First-principles data

[Meep, on r2SCAN with the gap of HSE06] Bi2GeS4 in Pnma: ER of the wire-grid polarizer (WGP) at 365 nm = 38.6 dB, WGP transmittance at 365 nm = 58 %
[Meep, on r2SCAN+rVV10 with the gap of G0W0 from r2SCAN] IrTe3 in Pnnm, gap: G0W0, wavelength: 365, period: 100, width: 30, height: 150: ER of the wire-grid polarizer (WGP) at 365 nm = 41.4 dB, WGP transmittance at 365 nm = 63 %
[Meep, on r2SCAN] hexagonal Re4Os2Ir in No. 194: ER of the wire-grid polarizer (WGP) at 365 nm = 45.6 dB, WGP transmittance at 365 nm = 62 %
[Meep, on r2SCAN+rVV10 with the gap of HSE06] orthorhombic HgCdP4 in No. 20: ER of the wire-grid polarizer (WGP) at 365 nm = 48.5 dB, WGP transmittance at 365 nm = 59 %
[Meep, on r2SCAN] orthorhombic Be4GeSi in No. 65, gap: HSE06, wavelength: 365, period: 100, width: 30, height: 150: ER of the wire-grid polarizer (WGP) at 365 nm = 44.5 dB, WGP transmittance at 365 nm = 63 %
[Meep, on r2SCAN] tetragonal HgGe5Si2As2 in No. 119: ER of the wire-grid polarizer (WGP) at 365 nm = 45.5 dB, WGP transmittance at 365 nm = 57 %
[Meep, on r2SCAN with the gap of HSE06] cubic RhSbSe in No. 198: ER of the wire-grid polarizer (WGP) at 365 nm = 45.4 dB, WGP transmittance at 365 nm = 61 %
[Meep, on r2SCAN] Re2Os in R3m: ER of the wire-grid polarizer (WGP) at 365 nm = 44.0 dB, WGP transmittance at 365 nm = 63 %